PBEsol on HSE06 geometries predicts that the Ge_Ga–v_Ga center in beta-Ga₂O₃ (-1 charge state, S = 1/2, on a 4-fold coordinated Ga site (mean Ga–O distance 1.84 Å) and a 4-fold one (mean Ga–O distance 1.84 Å), near-Cs symmetry) (remark: this charge is never the stable one) has a total net spin on gallium atoms of -0.01 electrons, a total net spin on germanium atoms of 0.00 electrons and a total net spin on oxygen atoms of 1.01 electrons. r2SCAN on HSE06 geometries gives the point defect Re_Ga in InGaZnO₄ (#10) (row-ordered Ga/Zn, charge state +3, S = 1/2, approximate Cs symmetry) a total net spin on gallium atoms of 0.01 electrons, a total net spin on indium atoms of 0.01 electrons, a total net spin on oxygen atoms of 0.31 electrons, a total net spin on rhenium atoms of 0.66 electrons and a total net spin on zinc atoms of 0.00 electrons. DD-PBE0 on HSE06 geometries predicts that Ni on Ga's site in wurtzite GaN (P63mc) (charge -1, spin 1, about C1 symmetry) has a total net spin on gallium atoms of 0.03 electrons, a total net spin on nitrogen atoms of 0.29 electrons and a total net spin on nickel atoms of 1.68 electrons.